Calculated properties

Task: estimate the transition-state theory on rev-vdW-DF2//r2SCAN+rVV10 (no better than guessing on published processes) result for the initial uptake of bis(tert-butylimido)bis(dimethylamido)molybdenum after the inhibitor trimethoxy(propyl)silane (100 Pa; a full layer wherever it stays) on bare W(110) versus amorphous Si3N4 with 4.3 NH2 and 4.3 NH per nm² (precursor at 10 Pa) (remark: this method missed its lab check on sticking probabilities; first steps on ideal surfaces, not a film's selectivity; one patch of a glass that a learned potential made; the limits are for a further step that takes 1 s or no time; the slab has a lower form; this approach missed its lab check on selectivity).
Answer: lower limit of log10 of the uptake rate on W(110) over that on Si3N4 (150 °C) -32.1 and upper limit of log10 of the uptake rate on W(110) over that on Si3N4 (150 °C) -26.8